DFT results

Compound & Space group & System & Functional & Result \\
\hline
tantalum(II) oxide & I-4m2 & in the VO lattice & r2SCAN & mean nearest-neighbour distance 1.972 angstrom; mean distance d$_{avg}$ of the 4 nearest atoms from the Ta site 1.972 angstrom \\
CoNi3 & I4/mmm & - & SevenNet-l3i5 (machine-learned potential) & bulk modulus B 235 GPa \\
Al1 B4 N5 & I-4 & uniaxially strained by -3% along [001] & PET-MAD-S 1.6 (machine-learned potential) & average volume per atom 7 Å3/atom \\
Sn2Ge5Se7 & R-3m & - & r2SCAN & density 5.811 g cm⁻³; mean nearest-neighbour distance 2.847 angstrom; lattice constant a 4.047 angstrom; c lattice constant 69.72 angstrom; mean distance d$_{avg}$ of the 6 nearest atoms from the Se site 2.867 angstrom \\